First-principles data

Crystal  System  Functional  Remark  Result
Y2Si2O7 (amorphous)  reaction Si-O + HF → Si-F + H-O of one molecule with one Si-O bond, lowest found in a search over such bonds  r2SCAN+rVV10  this method missed its lab check on reaction energies; a learned potential made the glass; the search is unsure in glasses with a metal  ΔE_rxn (vs. free molecule + empty glass, negative = favourable) -1.49 eV
hydroxylated SrO-terminated (001) surface of tetragonal SrTiO3 with 3.3 Sr–Sr bridging OH/nm² and 3.3 lattice OH/nm²  etch step *Ti + *OH + HF(g) → *Ti-F + H2O(g) (HF turning OH into H2O, with its F going to Ti), 1.21 nm² cell  ωB97M-V//r2SCAN+rVV10  not checked against measurements; the surface is metastable, as it has a lower form  reaction energy ΔE = E(separated products) − E(separated reactants) -0.31 eV
bare InP(110)  etch step *In + *PH2 + HBr(g) → *In-Br + PH3(g) (HBr turning PH2 into PH3; once the site has reacted with 2 HBr), 1.47 nm² cell  rev-vdW-DF2//r2SCAN+rVV10  not checked against measurements; other bonds change too; the reference surface relaxed to a lower form  reaction energy ΔE = E(separated products) − E(separated reactants), best site found -0.85 eV
Al(CH3)I* → Al(CH3)* + I* on Al/Cu-terminated θ-CuAl2(101)  -  RPBE//rev-vdW-DF2  this method puts whole depositions too far uphill  reaction energy for separately adsorbed reactants and products -0.19 eV